According to GAM, Pt₅Li₄ (I4/mmm) has a formation energy of -0.20 eV/atom. At the PET-MAD-S 1.6 (machine-learned potential) level, ordered Mg₀.₈Hg₀.₂S (R3̄m) shows a formation energy of -1.35 eV/atom. At the DFT (r2SCAN) level, BaLiBi (P6₃/mmc) shows a formation energy of -1.03 eV/atom. According to DFT (r2SCAN), Pd₂AuCuSn₄ (P3̄m1) has a formation energy of -0.29 eV/atom.